First-principles data

- ferroelectric lithium niobate: DD-r2SCANH with spin-orbit coupling excess of the smallest direct bandgap over the fundamental bandgap at the DD-r2SCANH level 0.09 eV
- cubic Pb₂Rb₂O₃ in I2₁3: DD-r2SCANH with spin-orbit coupling excess of the smallest direct bandgap over the fundamental bandgap at the DD-r2SCANH level 0.01 eV
- cubic HfRaF₆ in Fm3̄m: DD-r2SCANH with spin-orbit coupling excess of the smallest direct bandgap over the fundamental bandgap at the DD-r2SCANH level 0.09 eV
- orthorhombic Li₂SiTeO₆ in Pnn2: DD-r2SCANH with spin-orbit coupling excess of the smallest direct bandgap over the fundamental bandgap at the DD-r2SCANH level 0.00 eV
- hexagonal ordered Cs₀.₅Na₀.₅AgTe in P6̄m2: DD-r2SCANH with spin-orbit coupling excess of the smallest direct bandgap over the fundamental bandgap at the DD-r2SCANH level 0.00 eV
- RbCd(CO3)F in P-6c2: DD-r2SCANH with spin-orbit coupling excess of the smallest direct bandgap over the fundamental bandgap at the DD-r2SCANH level 0.00 eV
- Lu2Si2O7 in C2/m: DD-r2SCANH with spin-orbit coupling excess of the smallest direct bandgap over the fundamental bandgap at the DD-r2SCANH level 0.00 eV
- trigonal ordered Sr₀.₅Ca₀.₅Cu₂S₂ in P3̄m1: DD-r2SCANH with spin-orbit coupling excess of the smallest direct bandgap over the fundamental bandgap at the DD-r2SCANH level 0.00 eV